DFT results

With PET-MAD-S 1.6 (machine-learned potential), we obtain for InTlBi2 [I-42d] a G_VRH of 12.67 GPa, a Young's modulus E in the Hill approximation of 33.92 GPa, a single-crystal elastic constant C11 of 44.80 GPa, a single-crystal elastic constant C12 of 30.30 GPa, a single-crystal elastic constant C13 of 30.26 GPa and a single-crystal elastic constant C33 of 44.54 GPa.